[r²SCAN+D4] CBr3F (Pnma): formation energy = -0.31 eV/atom
[r²SCAN+U] FeNa2O3 (P-1): site magnetic moment (max.) = 3.28 μB, net magnetization = 0.00 T, E(lowest non-FM order) − E(FM) = -65 meV per magnetic atom
[r²SCAN+rVV10] LaI3 (Cmcm): V/N = 39.1 Å³ per atom
[DFT (r2SCAN)] Ga2In3Tl3Na8 (R3m): theoretical density = 5.55 g/cm³, atomization energy per atom = 1.90 eV/atom, N(EF) = 0.18 per eV per atom
[r²SCAN+rVV10] ReKO4 (I41/amd): total magnetic moment per atom = 0.00 μB/atom
[r²SCAN+U+V (U and V by linear response)] PdMnRb2F6 (P4/mmm), element: Pd: energy gap at the r²SCAN+U+V level = 4.13 eV
[r²SCANh] Cs2NbOCl4F (I4mm): theoretical energy band gap = 3.58 eV
[DFT (PBE)] MgB12S6 (R-3m), no spin: V/N = 12.4 Å³ per atom
[r²SCAN+rVV10] GeCl4 (P21/c): crystal lattice energy = 51.0 kJ mol⁻¹
[DFT (PBE)] AlZnAu4Mn2 (P4/mmm): total magnetic moment per atom = 0.00 μB/atom
[hybrid DFT (HSE06)] PNCl2 (Pna21): theoretical smallest direct gap = 5.85 eV
[r²SCAN+rVV10] NbSe2Cl2 (P-1): V/N = 23.6 Å³ per atom